an As dangling bond (backed by one As, one Ga and one In) with added OH near the interface of Al2O3 on As-terminated In0.5Ga0.5As(001) (1.3 Å into the In0.5Ga0.5As from interface 2, the lower As-terminated (001) face of In0.5Ga0.5As against Al2O3) was studied in HSE06 (remark: one site in one model; a lower structure may be missing; the passivant also bonds to other atoms; the passivant doesn't stay bonded at the defect; the defect moves or rebonds away from this site; its depth differs with its charge; this method missed its lab check), where its ε(0/-2) − E_VBM, In0.5Ga0.5As equals 0.11 eV.
Within r2SCAN, Ga on As's site near the interface of pseudomorphic In0.5Ga0.5As on InP(001) (1.0 Å into the In0.5Ga0.5As from interface 1, at a site bonded to 1 Ga + 3 In) (remark: one site in one model; one charge is only metastable; the same calculation in HSE06 missed its lab check) is found to have an ε(-1/-2) − E_VBM, In0.5Ga0.5As of 0.67 eV.